According to r2SCAN+U, Ni2P2O7 (space group C2/m) has a net magnetic moment μ of 0.00 μ_B/atom. According to GGA-PBE, La2MnGaO6 (space group P21/c) has a max. atomic moment of 3.12 Bohr magnetons, a saturation magnetic polarisation Js of 0.00 T and an energy by which FM order is favored over the best competing order of -7 meV per magnetic atom.